Computed values

## ordered In0.25Al0.75P0.25As0.75 (space group Pmm2, #25), under 8 GPa
r²SCAN results
volume: 21.5 Å³/atom

## CoIr3Sb4Te4 (space group R3, #146), (0001)-plane biaxial strain: +2.4%
HSE06 results
volume: 22.2 Å³/atom

## Zr2PSeS (space group P2/m)
rVV10 results
volume: 22.1 Å³/atom

## Kr (space group Pm-3n)
SevenNet-l3i5+D3(BJ) (machine-learned potential) results
volume: 52.0 Å³/atom

## KAgCdS2 (space group P2/c, #13)
optB88-vdW results
volume: 25.6 Å³/atom

## MgCdPbZnSe4 (space group I-4, #82)
PBEsol results
volume: 28.2 Å³/atom

## CsRbHgGeSe4 (space group I222, #23)
r²SCAN results
volume: 31.8 Å³/atom

## Ga7P5As2 (space group R3m)
r²SCAN results
volume: 20.9 Å³/atom